First-principles data

| compound | symmetry | system | method | result |
|---|---|---|---|---|
| hexagonal CSi | P63mc, #186 | C-site S impurity at the basal 90° Shockley partial dislocation with Si core, 4H polytype, Burgers vector 1/3⟨1-100⟩, line along ⟨11-20⟩, glide plane (0001), core structure: glide set, with the single-period reconstruction, one defect per 12.3 Å of line | r2SCAN | distance from S to its nearest atom (at the core, charge +2) 2.21 Å; Löwdin charge of S (at the core, charge +2) -0.08 e; distance of its best site from the core's centre (charge +2) 2.4 Å; excess Voronoi volume of its best site in the clean core (charge +2) 12.9 % |
| cubic Rh | Fm-3m, #225 | S_Rh at the 1/2⟨110⟩ edge dislocation, 1/2⟨110⟩(111) slip system, dislocation line along ⟨112⟩, one defect every 9.3 Å along the dislocation | PBEsol | distance from S to its nearest atom (at the core) 2.27 Å; Löwdin charge of S (at the core) 0.05 e; distance of its best site from the core's centre 3.6 Å; excess Voronoi volume of its best site in the clean core -2.2 % |